First-principles data

Calculations on the (10-10) facet of In5Mg (P-62m) (10.1 Å film) with DFT-PBE yield a mean NN distance of 3.230 Å, a distance between the top and bottom atomic planes of the slab of 8.053 Å and a minimum interatomic distance of 3.194 Å.
With DFT-PBE, we obtain for the (111) surface of L12 LaPb3 (Pm-3m) (11.5 Å film) a mean NN distance of 3.399 Å, a distance between the top and bottom atomic planes of the slab of 8.735 Å and a minimum interatomic distance of 3.341 Å.
With DFT-r2SCAN, we obtain for the (110) facet of face-centered cubic thorium (5.3 Å film) a mean NN distance of 3.443 Å, a distance between the top and bottom atomic planes of the slab of 3.398 Å and a minimum interatomic distance of 3.398 Å.
Calculations on the (11-20) facet of AgNi (P-6m2) (5.5 Å film) with DFT-PBE yield a mean NN distance of 2.485 Å, a distance between the top and bottom atomic planes of the slab of 4.360 Å and a minimum interatomic distance of 2.339 Å.
Calculations on the (110) facet of NbTiSi4 (F222) (8.3 Å film) with DFT-PBEsol yield a mean NN distance of 2.509 Å, a distance between the top and bottom atomic planes of the slab of 7.205 Å and a minimum interatomic distance of 2.469 Å.
Calculations on the (110) surface of LaZn2 (Imma) (3.9 Å film) with DFT-PBEsol yield a mean NN distance of 2.711 Å, a distance between the top and bottom atomic planes of the slab of 2.933 Å and a minimum interatomic distance of 2.578 Å.
Calculations on the (10-10) facet of 2H-gallium phosphide (6.7 Å film) with DFT-PBE yield a mean NN distance of 2.321 Å, a distance between the top and bottom atomic planes of the slab of 4.953 Å and a minimum interatomic distance of 2.281 Å.
With DFT-PBEsol, we obtain for a (110)-oriented film of indium phosphide (InP) (about 8 Å thick, with Sb for the outermost P) a mean NN distance of 2.571 Å, a height difference Δz between the highest and lowest atoms of 7.516 Å and a substituent–host NN distance in the slab of 2.740 Å.